the gas-phase ion-pair formation e⁻ + dmbd → CH3C(CH2)CCH2⁺ + CH3⁻ + e⁻, parent molecule: 2,3-dimethyl-1,3-butadiene; ωB97M-V//ωB97X-D3(BJ) (remark: not checked against measurements); thermochemical threshold energy at 0 K: 10.98 eV
a-In-Zn-O (cation ratio In:Zn = 1:1), In atom (bonded to 5 O at 2.04 to 2.23 Å), sample 1, generated by quenching, no defect introduced; HSE06 on r²SCAN geometries (remark: such values missed their lab check, which had only other elements; a learned potential made the glass); quadrupole coupling C_Q of ¹¹⁵In: -227 MHz
the gas-phase reaction SiH3(NHEt) → SiH2 + EtNH2; ωB97M(2)//PBE0-D3(BJ) (remark: not checked against measurements); activation enthalpy at 298 K (one step): 291.7 kJ/mol
β-Si3N4(0001) with 6.0 NH2 and 6.0 NH per nm², Si atom (bonded to 3 Cl and Si, and to N of the surface) of intact adsorbed Si2Cl6, coverage 0.67 per nm²; PBEsol ΔSCF on r²SCAN+rVV10 geometries (remark: its lab check passed, but had no case like this); core-level Si 2p3/2 binding energy (from the vacuum level of the adsorbate-free surface, calibrated to one measured line): 106.43 eV; core-level Si 2p3/2 binding-energy shift (relative to the substrate's own line): 1.88 eV
amorphous SiO2 with 4.1 OH/nm², band of the twist of SiH2 bonded to two O (mixed with the symmetric Si-O stretch of O bonded to two Si; motion of the slab's own bonds; one mode per cell) at the reacting site after the step O-H* + O-SiH3* → (O)2SiH2* + H2 (earlier: SiH3(NiPr2) binds at O-H and loses NiPr2 as HNiPr2), cell area 1.5 nm²; r²SCAN+rVV10 (remark: such values missed their lab check in r2SCAN+rVV10; one small patch, and a learned potential made the glass; the product may have lower forms; less sure, as it couples to atoms that were held); harmonic wavenumber: 738 cm-1; harmonic wavenumber with D in place of H: 538 cm-1
cubic Cu (space group Fm-3m, no. 225), Cu-site Pd at the energy barrier top for 1/6[11-2] shear on (111); RPBE on r²SCAN geometries (remark: not checked against measurements); segregation energy (on the site nearest the fault plane, negative if bound): -0.023 eV
rhombohedral InGaZnO4 (R3m) with Si substituting for 25% of the Zn (3.1×10²¹ dopants per cm³), crystalline, separate Ga and Zn layers, periodic dopants (q = 0), undoped r2SCAN cell, w/o SOC; LAK on r²SCAN geometries (remark: not checked against measurements); shift of the conduction band edge on doping (aligned at the host's cores): -0.239 eV; spectral weight kept by the conduction band edge: 95 %; share of the conduction band edge on Si: 1.6 %
wet-etch step in which HF and H3O⁺ in water jointly break the Si-O bond of the SiO2 cluster model Si(OH)3-OSi(OH)F2, 3 extra explicit H2O, [preassociated etchant] = 1 M, associative mechanism; LC-ωPBE-D3(BJ)/SMD//B3LYP-D4 (remark: this method missed its lab check; the change with temperature is unreliable); log10 of the Eyring rate per bond in s⁻¹ (80 °C, 1 mol/L of preassociated etchant): 1.8